{"formula": "Ru(0001) (clean surface)", "case": "surface Ru atom (bonded to 9 Ru, and to Si of the adsorbate; level with the adsorbate-free surface's top heavy atom; one of 3 alike) beside the adsorbed product of the step SiH2Cl* → SiH2* + Cl* (earlier: SiH2Cl2 dissociates at its bond to Cl), θ = 0.99 nm⁻²", "xc": "r²SCAN+rVV10", "remark": "two H had left the Si atom beforehand, which the equation doesn't show; the product may have lower forms", "shortest bond length Ru-Ru [Å]": 2.58, "longest bond length Ru-Ru [Å]": 2.89, "bond length Ru-Si (to the adsorbate) [Å]": 2.34}